Calculated properties

Formula, Symmetry, Case, Method, Formation energy from the elements [eV/atom]
Sc3CF3, R-3, "sheet, 1 layer", r²SCAN+D3(BJ)-ATM, -2.69